Computed values

Calculations on a calcium monovacancy in baghdadite (Ca₃ZrSi₂O₉) (4e site (0.36, 0.08, 0.39)) with r²SCAN with HSE06 band edges yield a N_unpaired (q = +4) of 0.00, a N_unpaired (q = +3) of 1, a N_unpaired (q = +2) of 2, a N_unpaired (q = +1) of 1, a N_unpaired (q = 0) of 0.00 and a N_unpaired (q = -1) of 1.

Calculations on Ba₄MnGa₂S₆F₄(201) surface [Cmce] (outermost layer S, subsurface Ga, from the bulk band edges) with r²SCAN yield an ionization energy of 4.63 eV.